First-principles data

| crystal | symmetry | case | theory | remark | result |
|---|---|---|---|---|---|
| SiH4* on Cl-precovered Mo(321), 7.2 Cl nm⁻² | - | cell cross-section 1.11 nm^2 | rev-vdW-DF2 | an adsorbed state may be short-lived; it may split as it lands | shortest interfacial Si–Mo bond, adsorbate Si to surface Mo 2.58 Å; shortest interfacial H–Mo bond, adsorbate H to surface Mo 1.84 Å; max. Si-H bond length (adsorbate) 1.73 Å |
| monoclinic HfO2 | - | defect pair of the hydrogen interstitial and an oxygen interstitial, overall spin moment 1 μB when the defect charge is -2, 0 μB when it is -3, metastable arrangement when it is -3 | DFT-r2SCAN | one charge is never the lowest (negative U); the pair isn't bound at some charges; one vibration describes it poorly; such values missed their lab check | Huang-Rhys parameter for charge state -2, from the relaxed geometry of charge state -3 40; 1D effective phonon energy ħΩ, charge -2, -2/-3 CCD 55 meV; 1D effective phonon energy ħΩ, charge -3, -2/-3 CCD 36 meV |
| cubic diamond (C) | - | substitutional mercury atom, charge -2, atom: C with 3 C at 1.48 Å and 1 Hg at 1.94 Å, 1.9 Å from the defect | HSE06 ΔSCF on r²SCAN geometries | such values missed their lab check; one k-point can split like atoms by about 0.3 eV | ΔEB(C 1s) relative to the perfect crystal -4.27 eV |
| amorphous ZrF4 (a-ZrF4) | - | reaction Zr* + 4 F* + 3 HI(g) → Zr vacancy + ZrFI3(g) + 3 HF(g) at a top Zr atom (originally bonded to 6 F), 1.39 nm^2 surface supercell | ωB97M-V//r²SCAN+rVV10 | r2SCAN+rVV10 missed its lab check on which materials etch; one site of one small amorphous model | overall energy of reaction per atom etched 4.03 eV |
| SiC | P63mc, no. 186 | knocked-on carbon atom, primary knock-on atom with 4 bonds to Si on one of the crystallographically distinct 4H sites, supercell of 192 atoms at 0 K, launched in the [0.01 0.04 -0.05 1] direction, 69° from head-on to a bonded atom, along a line missing the silicon atom 3.1 Å ahead by 0.1 Å | r²SCAN molecular dynamics | not checked against measurements | displacement threshold energy Ed for creating a stable defect of any kind 64.5 eV; displacement threshold Td for generating any Frenkel pair 77.5 eV |
| TiSi2O6 in non-crystalline form | - | reaction Si-O + H2O → Si-OH + H-O of one molecule with one Si-O bond, attack on Si bonded to 4 O, cleaving one typical 1.61 Å bond to O that bridges 2 Si at 155° | r²SCAN+rVV10 | barely checked against measurements; a learned potential made the glass; other bonds change too; probably about 0.2 eV too low, to judge by coupled cluster on molecules; the search is unsure in glasses with a metal; includes the molecule's move from another atom, where it may react more easily | activation barrier ΔE‡ referenced to the molecule's most stable precursor state at the bond 1.76 eV |
| free-standing wurtzite (P6_3mc) GaN(0001) slab with 6 cation layers | - | (2×2) surface cell of 35 Å², Cl⁻ added to the positive face and H⁺ to the negative face, 2 of each | PBEsol on r²SCAN+rVV10 geometries | not checked against measurements; unsure, as the film's gap is nearly or fully closed in r2SCAN+rVV10; includes the effect of the field from its faces' net charge | slab energy in excess of the bulk crystal and free HCl at 0 K, divided by the total area of both surfaces 0.739 J m-2; total energy referenced to the bulk P63mc wurtzite crystal and isolated HCl molecules (T = 0 K) 135.0 meV per cation; ΔE_rxn per pair of charges added to the faces (clean-slab reference, HCl consumed, exothermic if negative) -5.143 eV |
| bare β-Si3N4 (0001) surface | - | surface N atom (bonded to 2 Si, and to C of the adsorbate; 0.3 Å below the adsorbate-free surface's top heavy atom) beside reacted CHF3 (split into CHF (on N) and 2 × F (on Si)), adsorbate coverage of 0.67 per nm² | r²SCAN on r²SCAN+rVV10 geometries | the surface is metastable, as it has a lower form; other products may be lower; less sure, as electrons probably drifted into a level that the hole pulls down | Bader charge of N with the core hole (hole charge included) -1.43 e |
| bare wurtzite ZnO(10-10) | - | reaction WF5* → WF4* + F* (further dissociation; following WF6 → WF5* + F*; the grafted W is bonded to one O of the surface), 1.34 nm² cell | r²SCAN+rVV10 | - | zero-point correction to the activation barrier from an intermediate -0.03 eV |
| MoOI3 on a tetragonal MoSi2(110) surface terminated by both Mo and Si atoms | - | - | detailed balance with unit sticking on RPBE//rev-vdW-DF2 | the same calculation in rev-vdW-DF2 missed its lab check on binding energies | log10 of the rate constant for desorption in s⁻¹ at 200 °C -15.5; log10 of the rate constant for desorption in s⁻¹ at 300 °C -9.4; log10 of the rate constant for desorption in s⁻¹ at 400 °C -5.2 |
| an α-In2Se3-type monolayer of Ga2Te3 | - | relaxed from a polar start, fourfold metal below and sixfold above | HSE06 on r²SCAN+rVV10 geometries | not checked against measurements; the polar form is unstable; another form is lower than the polar one | E_VBM − E_vac(top) at 0.30 of the way from Γ to M -5.551 eV; CBM energy at the M point referenced to the top-surface vacuum level -4.807 eV |
| Zn_2 cluster adsorbed on Ag(111) | - | without surface reaction | r²SCAN+rVV10 | this method missed its lab check | heaped or upright minus flat-lying energy difference 0.71 eV |